As measured, CdO (Fm-3m) has a Debye temperature of 415 K (cubic).
Task: estimate the SevenNet-l3i5 (machine-learned potential) result for rocksalt CdO.
Answer: longitudinal acoustic velocity (polycrystalline average) 4.858 km s⁻¹, aggregate shear-wave velocity V$_S$ 2.328 km s⁻¹ and elastic Debye temperature θ$_D$ 325.7 K

Q: What does LDA (VWN) give for NdScSb (I4/mmm)?
A: The calculated band gap is 0.00 eV.

Q: What does r2SCAN give for monoclinic FePd$_4$Pt$_4$ (C2/m, no. 12)?
A: The density of states within about 0.2 eV of the Fermi energy is 0.995 states/eV per atom, the spin polarisation in the vicinity of the Fermi level is -23.77 % and the maximum site-projected spin moment is 3.577 Bohr magnetons.

Q: What does r2SCAN give for hexagonal Ga$_2$GdLaNi$_4$ (P$\bar{6}$m2, no. 187)?
A: The average volume per atom is 17.4 Å3/atom.